[LDA] perovskite polymorph of GdScO3, P21/c phase, (111) film, biaxial strain of +2%, a ≤ b ≤ c in pseudocubic notation (remark: the same calculation in r2SCAN+rVV10 missed its lab check; r2SCAN+rVV10 missed a lab check of how strain shifts anatase's soft mode): wavenumber of the soft transverse optical phonon polarised along a = 172 cm-1, frequency of the soft mode polarized along b = 172 cm-1, frequency of the soft mode polarized along c = 139 cm-1, a-axis soft-mode contribution normalized to the a-axis ionic dielectric constant = 0.22, relative contribution of the soft mode to the lattice dielectric constant along b = 0.22, soft-mode share of the c-axis lattice permittivity = 0.54
[r2SCAN+rVV10] neodymium-doped TiO2 anatase with interstitial hydrogen (1 Nd in place of Ti and 1 H_int in 16 formula units), stress-free Pm cell, most stable ordering found, in the frame of the ideal anatase cell with a ≤ b (remark: this method missed its lab check): wavenumber of the soft transverse optical phonon polarised along a = 256 cm-1, frequency of the soft mode polarized along b = 247 cm-1, frequency of the soft mode polarized along c = 284 cm-1, a-axis soft-mode contribution normalized to the a-axis ionic dielectric constant = 0.16, relative contribution of the soft mode to the lattice dielectric constant along b = 0.42, soft-mode share of the c-axis lattice permittivity = 0.11
[PBEsol] perovskite CaTiO3 with 1 Nd for Ca and 1 Al for Ti in 8 formula units, one quasi-random cell, stress-free, space group P1, pseudocubic axes a ≤ b ≤ c (remark: the same calculation in r2SCAN+rVV10 missed its lab check; the perovskite cell's tilts and polarity may come from its cation order; the cell is polar, so this may be a frozen ferroelectric's response): wavenumber of the soft transverse optical phonon polarised along a = 59 cm-1, frequency of the soft mode polarized along b = 59 cm-1, frequency of the soft mode polarized along c = 115 cm-1, a-axis soft-mode contribution normalized to the a-axis ionic dielectric constant = 0.25, relative contribution of the soft mode to the lattice dielectric constant along b = 0.41, soft-mode share of the c-axis lattice permittivity = 0.44
[LDA] rutile TiO2 supercell (16 formula units) with 1 Zn and 1 W substituting for Ti atoms, lowest-energy supercell configuration found, free of stress, orthorhombic Fmm2, axes of the undistorted rutile cell, a ≤ b (remark: the same calculation in r2SCAN+rVV10 missed its lab check; undoped rutile TiO2 comes out much too soft): wavenumber of the soft transverse optical phonon polarised along a = 60 cm-1, frequency of the soft mode polarized along b = 60 cm-1, frequency of the soft mode polarized along c = 69 cm-1, a-axis soft-mode contribution normalized to the a-axis ionic dielectric constant = 0.17, relative contribution of the soft mode to the lattice dielectric constant along b = 0.17, soft-mode share of the c-axis lattice permittivity = 0.34
[LDA] Cd-substituted perovskite BaZrO3 (1 Cd on Ba sites per 8 formula units), σ = 0, SG Pm, a_pc ≤ b_pc ≤ c_pc (remark: the same calculation in r2SCAN+rVV10 missed its lab check; the cell is polar, so this may be a frozen ferroelectric's response): wavenumber of the soft transverse optical phonon polarised along a = 189 cm-1, frequency of the soft mode polarized along b = 133 cm-1, frequency of the soft mode polarized along c = 211 cm-1, a-axis soft-mode contribution normalized to the a-axis ionic dielectric constant = 0.12, relative contribution of the soft mode to the lattice dielectric constant along b = 0.12, soft-mode share of the c-axis lattice permittivity = 0.30
[LDA] rutile TiO2 supercell (16 formula units) with 1 Zn and 2 Sb substituting for Ti atoms, lowest-energy supercell configuration found, free of stress, orthorhombic Fmm2, axes of the undistorted rutile cell, a ≤ b (remark: the same calculation in r2SCAN+rVV10 missed its lab check; the rutile cell can't hold a distortion that may lower it; functionals disagree on whether it's polar; undoped rutile TiO2 comes out much too soft): wavenumber of the soft transverse optical phonon polarised along a = 29 cm-1, frequency of the soft mode polarized along b = 29 cm-1, frequency of the soft mode polarized along c = 47 cm-1, a-axis soft-mode contribution normalized to the a-axis ionic dielectric constant = 0.60, relative contribution of the soft mode to the lattice dielectric constant along b = 0.60, soft-mode share of the c-axis lattice permittivity = 0.73